moschelite (HgI) by rev-vdW-DF2 → hole effective mass (harmonic mean over directions) 0.547 m_0